Computed values

Q: What does r2SCAN ΔSCF on r2SCAN+rVV10 geometries give for a C atom (bonded to 2 H, O and C; one of 4 alike) of intact adsorbed Zr(OEt)4 on OH-terminated α-cristobalite SiO2(101) bearing 4.9 single Si–OH groups per square nanometer (coverage 0.61 per nm²) (remark: not checked against measurements)?
A: The core-level C 1s binding-energy shift (relative to C bonded to 2 H, O and C in gaseous Zr(OEt)4) is -0.01 eV, the initial-state part of the C 1s shift (relative to C bonded to 2 H, O and C in gaseous Zr(OEt)4) is 0.47 eV and the final-state (screening) part of the C 1s shift (relative to C bonded to 2 H, O and C in gaseous Zr(OEt)4) is -0.48 eV.

Q: What does PBEsol ΔSCF on r2SCAN+rVV10 geometries give for a C atom (in C4H13N2Si; bonded to 3 H and N; one of 4 alike) of reacted SiH(NMe2)3 (split into C4H13N2Si (on Hf and O) and C2H6N (on Hf)) on bare monoclinic HfO2(001) (coverage 0.95 per nm²) (remark: not checked against measurements; the surface is metastable, as it has a lower form; other products may be lower)?
A: The EB(C 1s) − EB(C 1s, C bonded to 3 H and N in gas-phase SiH(NMe2)3) is 0.17 eV.